Calculated properties

Ti2AlC MAX phase in P6_3/mmc | r²SCAN0 | V/N 13.6 A^3/atom
rhombohedral Cr2O3 in R-3c | optB86b-vdW | a 4.898 Å | cell length c 13.753 Å; vs expt.: a = 4.96, c = 13.59 Å (corundum)